Task: estimate the HSE06 hybrid DFT result for Al3In3PAs5 [P1].
Answer: V/N 25.0 Å³/atom